Formula; Symmetry; Case; Method; Remark; Result
CsSc15In12Hf3Se36; P2/m; spin-restricted; r2SCAN+rVV10; -; E_form -1.44 eV atom⁻¹
NaMg2Zr5N4; P-3m1; -; r2SCAN; -; magnetic moment 0.00 μ_B/atom
NaAg3Ge2O6; C2/m; -; r2SCAN; -; "calculated density 6.71 g/cc; E_hull (compound itself excluded from the hull) -23 meV/atom; cohesive energy E_c 4.14 eV atom⁻¹"
Nb2S; Fmm2; (0 1 0)-oriented surface; r2SCAN+D4; -; E_vac − E_F 5.33 eV
Sr11Ge4N6; P4/nbm; -; HSE06; -; calculated smallest direct band-gap energy E_g,dir 0.43 eV
BaTi12Tc10Bi2; P4/mmm; -; r2SCAN; -; magnetic moment 0.00 μ_B/atom
CsIn2GaTh3Te3; Cm; -; r2SCAN+rVV10; -; E_form -1.01 eV atom⁻¹
Hf2InN; P63/mmc; (10-10) surface; r2SCAN; -; E_vac − E_F 3.71 eV
Co2Ni3Be4Si2; Immm; -; a learned potential, on a structure that the potential relaxed and DFT didn't; -; "MLIP-relaxed volume (no DFT relaxation) 9.77 Å³/atom; energy of formation ΔE_f from a machine-learned interatomic potential at the geometry optimized with that potential rather than DFT -0.401 eV atom⁻¹; machine-learned force field energy above the hull of competing phases (MLFF-optimised geometry, not optimised by DFT) 88 meV/atom"
Ag2CuPSe4; I-4; -; r2SCAN; -; calculated smallest direct band-gap energy E_g,dir 0.63 eV
RePt2; P6_3/mmc; (10-11)-oriented surface; r2SCAN; -; surface energy 2.22 J m⁻²
Y16CuSi11; P-4; dilute limit of Cu doping; r2SCAN; -; "enthalpy of solution of the dopant 0.78 eV; enthalpy of solution of the dopant at saturation 1.18 eV; volume change per dopant atom -1.2 Å³"
ordered In0.25Al0.75P; I-42m; -; r2SCAN; -; bulk modulus B_0 85 GPa
high-temperature clinoenstatite (magnesium metasilicate); -; -; DD-r2SCANH; -; DD-r²SCANH direct–fundamental gap difference E_g,dir − E_g 0.15 eV
MgCoHfO4; P4122; -; r2SCAN+U; -; E_form -2.86 eV atom⁻¹
Ca5LaGe3; Imm2; -; r2SCAN; -; volume 31.1 Å³/atom
Sr4CrO6; R-3c; -; r2SCAN; the magnetic order is undecided; magnetic moment 0.18 μ_B/atom
Mg3Sc6Zr2Te14Se2; R3m; -; r2SCAN+rVV10; -; "calculated density 4.92 g/cc; E_hull (compound itself excluded from the hull) 35 meV/atom; cohesive energy E_c 4.35 eV atom⁻¹"
NiRh3Al5O; P-4m2; -; PBEsol; -; "calculated density 6.72 g/cc; E_hull (compound itself excluded from the hull) 116 meV/atom; N(E_F) 0.27 per eV per atom"
WBSe3; R3m; (0001)-oriented surface; r2SCAN+rVV10; -; surface energy 0.17 J m⁻²
Ni5Zn3Al2; C2/m; -; r2SCAN; the magnetic order is undecided; magnetic moment 0.07 μ_B/atom
Ba3SnSi3Se; R3c; (11-20)-oriented surface; r2SCAN+rVV10; perhaps lowered by a distortion; surface energy 0.53 J m⁻²
ScHf7N10; Pm; -; r2SCAN; -; "G 120 GPa; elastic modulus 296 GPa"
Cs6CaV2O8Te; P-3m1; -; r2SCAN; -; magnetic moment 0.00 μ_B/atom
Sc11Ni8Bi11; C2; (0 0 1)-oriented surface; r2SCAN; on (001), C next to Ni, H to Ni and Sc; final-state energy for CH4 dissociation onto adjacent sites (r2SCAN) 0.01 eV
LiIn2AsSe2; I-4m2; -; r2SCAN+rVV10; -; "hydrogenic donor binding energy 15.2 meV; effective donor Bohr radius a_D 45.5 angstrom; ε_static (point-charge screening) 10.4"
Sr15LaAcHf15O48; P1; compare: mixture; PBEsol; -; "V_0 (PBEsol) 13.73 Å³/atom; energy of formation ΔE_f (GGA-PBEsol) -3.408 eV atom⁻¹"
Ga3AsS3; Cm; -; r2SCAN+rVV10; -; magnetic moment 0.00 μ_B/atom
Ca2GaAlO5; Ima2; -; HSE06; -; "calculated smallest direct band-gap energy E_g,dir 4.48 eV; calculated energy gap including spin-orbit interaction 4.48 eV"
Cs2Sc15In14Te31; R3; -; r2SCAN+rVV10; -; calculated bandgap energy 0.00 eV
Co2NiGa3; P-3m1; -; r2SCAN; -; E_form -0.25 eV atom⁻¹
Li8Ge2TeSe7; P2_1/m; -; the study of doping limits (r2SCAN+rVV10, against HSE06's band edges); -; "n-type doping limit below the CBM 0.58 eV; p-type Fermi-level pinning energy above the valence-band maximum 0.97 eV; min(n-type doping limit below CBM, p-type doping limit above VBM) 0.58 eV"